DFT results

compound, symmetry, case, theory, remark, result
zirconium monosilicide, Cmcm, 0.2 at.% Zr-rich, RPBE + transition-state theory with r2SCAN vibrations, the same calculation in r2SCAN missed its lab check on diffusion in compounds; a lower path may exist, Arrhenius activation energy of the c-axis mass-transport diffusion coefficient of Zr (not the tracer coefficient) at 300 °C 2.39 eV; log10 of the mass-transport (non-tracer) diffusion coefficient of Zr along the c axis in cm²/s at 100 °C -36.2; log10 of the mass-transport (non-tracer) diffusion coefficient of Zr along the c axis in cm²/s at 300 °C -24.9; log10 of the mass-transport (non-tracer) diffusion coefficient of Zr along the c axis in cm²/s at 400 °C -21.8
zirconium trialuminide, I4/mmm, "off-stoichiometric, +0.2 at.% Al, Strukturbericht D0_23", r2SCAN + transition-state theory with r2SCAN vibrations, this method missed its lab check on diffusion in compounds; a lower path may exist, "Arrhenius activation energy of the c-axis mass-transport diffusion coefficient of Zr (not the tracer coefficient) at 300 °C 4.97 eV; log10 of the mass-transport (non-tracer) diffusion coefficient of Zr along the c axis in cm²/s at 100 °C -67.4; log10 of the mass-transport (non-tracer) diffusion coefficient of Zr along the c axis in cm²/s at 300 °C -44.0; log10 of the mass-transport (non-tracer) diffusion coefficient of Zr along the c axis in cm²/s at 400 °C -37.5; pre-exponential factor of the net-transport (non-tracer) diffusion coefficient of Zr along the c axis 0.5 cm²/s; ΔV* for Zr diffusion ∥ c (net transport, not tracer) 1.63 atomic volumes"
Zr4Al3, P6/mmm, 0.2 at.% Al-rich, RPBE + transition-state theory with r2SCAN vibrations, the same calculation in r2SCAN missed its lab check on diffusion in compounds; leaves out a mechanism that could be faster; a lower path may exist, "E_a of Zr net-transport diffusivity (not tracer) at 300 °C, ⊥ c 4.16 eV; log10 of the mass-transport (not tracer) diffusion coefficient of Zr in cm²/s at 100 °C in the basal plane -58.2; log10 of the mass-transport (not tracer) diffusion coefficient of Zr in cm²/s at 300 °C in the basal plane -38.6; log10 of the mass-transport (not tracer) diffusion coefficient of Zr in cm²/s at 400 °C in the basal plane -33.1"
zirconium disilicide, Cmcm, 0.2 at.% Zr-rich, r2SCAN + transition-state theory with r2SCAN vibrations, this method missed its lab check on diffusion in compounds; a lower path may exist, "E_a of the net-transport (non-tracer) diffusivity of Zr along a at 300 °C 2.26 eV; log10 of the mass-transport (non-tracer) diffusion coefficient of Zr along the a axis in cm²/s at 100 °C -38.4; log10 of the mass-transport (non-tracer) diffusion coefficient of Zr along the a axis in cm²/s at 300 °C -27.8; log10 of the mass-transport (non-tracer) diffusion coefficient of Zr along the a axis in cm²/s at 400 °C -24.8; D_0 of Zr along the a axis for net transport (not tracer diffusion) 1e-08 cm²/s; activation volume of the non-tracer, net-transport diffusivity of Zr in the [100] direction -1.38 atomic volumes"
Zr3Al, Pm-3m, 0.2 at.% Al-rich, RPBE + transition-state theory with r2SCAN vibrations, the same calculation in r2SCAN missed its lab check on diffusion in compounds; leaves out a mechanism that could be faster; a lower path may exist, Arrhenius activation energy of the Zr net-transport diffusion coefficient (not the tracer one) at 300 °C 2.75 eV; log₁₀ of the Zr diffusivity for net mass transport (not the tracer diffusivity) in cm²/s at 100 °C -38.5; log₁₀ of the Zr diffusivity for net mass transport (not the tracer diffusivity) in cm²/s at 300 °C -25.6; log₁₀ of the Zr diffusivity for net mass transport (not the tracer diffusivity) in cm²/s at 400 °C -22.1